Computed values

CdAsS2Br (C2/m) by AM05 -> hole eff. mass (directional harmonic avg.) 0.822 m0
Sn7C (Cm, #8) by HSE06 -> volume 29.4 Å3/atom
TaVN2 (P31m), on the lattice of TaNbN2 by PBEsol (remark: doubtful) -> density of states within about 0.4 eV of the Fermi energy 0.312 states/eV per atom
KCaBr3 (Cmcm, #63), ε_biax = -2.25% in the (001) plane by PET-OMat-S (machine-learned potential) -> strain-induced change in total energy 3.611 meV/atom, average in-plane stress (tensile positive) -0.786 GPa